First-principles data

compound	symmetry	theory	result
MoFe2Si	P4/mmm, No. 123	r²SCAN	largest sphere-integrated spin magnetic moment 2.26 μB
LaAg2In	P63/mmc	r²SCAN	V_zz(In) 11.5 ×10²¹ V/m²; (V_xx − V_yy)/V_zz at the In site 0.00; In quadrupolar coupling magnitude 214 MHz; highest nuclear quadrupole resonance frequency of indium 35.6 MHz
WCa2Na3O6	C2/m, No. 12	r2SCAN+U shifted to the HSE06 gap	index of refraction along b at a wavelength of 589 nm 1.89; refractive index at 589 nm for light polarized nearly perpendicular to the ab plane 1.94; refractive index at 589 nm in a direction 9° from the a axis 2.05
CdNaK2I6	P1, No. 1	r2SCAN+rVV10	formation energy per atom -1.12 eV per atom
SbBO3	Cc, No. 9	r2SCAN+rVV10	B/G ratio 1.47; speed of longitudinal sound waves 3.88 km/s; shear wave velocity 2.32 km/s; average speed of sound 2.56 km/s; Debye temperature (Θ_D) 319 K; κ_min 0.83 W/(m·K)
Cu2Zn3(SO4)2(OH)6·4H2O	P-1, No. 2	r²SCAN	C45 5.7 GPa; C46 -2.2 GPa; C56 -3.5 GPa
PdMgKCl6	C2, No. 5	r2SCAN+rVV10	hole effective mass along the a axis 4.7 m0; m*_h,b 17 m0
Sn2Ag4Ba3	C2/m, No. 12	r²SCAN	V/N 32.2 Å³ per atom